First-principles data

According to PBE+D3(BJ), WMo2ReS8 in No. 44 has a calculated band gap E_g of 0.00 eV.

At the r²SCAN level, B2 MgSc in No. 221 (uniaxial strain ∥ [110]: +2%) shows a DOS within ~0.2 eV of E_F of 1.084 states/eV per atom, a mean Fermi speed of 3.483 10⁵ m/s, a strain energy E_s of 2.094 meV/atom and an axial stress under uniaxial loading (tensile positive) of 1.565 GPa.